First-principles data

When an O atom (bonded to 2 In, 1 Ga and 1 Zn; 3.04 Å from the defect) at interstitial H (charge -1; as a hydroxyl; nearest metals Ga at 2.5 Å, In at 2.6 Å, In at 2.9 Å, Ga at 2.9 Å and In at 3.0 Å) in InGaZnO₄ in a low-density amorphous state at 5.24 g/cm³ is calculated with LAK on r2SCAN geometries (remark: such values missed their lab check; a learned potential made the glass; metals trap two of the electrons, and in HSE06 such forms are almost never as stable as charge +1; includes a lasting rearrangement of the glass), the ¹⁷O C_Q is -2.68 MHz.